First-principles data

DFT (PBEsol) gives CuAlSn2O6 (Pmm2) a D_calc of 6.061 g/cm3, an average nearest-neighbour interatomic distance of 2.010 Å, a unit cell dimension a of 3.054 Å, a unit cell dimension b of 7.704 Å, a lattice constant c of 4.937 Å and a mean distance between the aluminum site and the 8 closest atoms of 2.221 Å. PBE+D3(BJ) gives TaNbS2Se2 (P-6m2) a D_calc of 6.854 g/cm3, an average nearest-neighbour interatomic distance of 2.532 Å, a unit cell dimension a of 3.363 Å, a lattice constant c of 12.27 Å and a mean distance between the niobium site and the 6 closest atoms of 2.479 Å.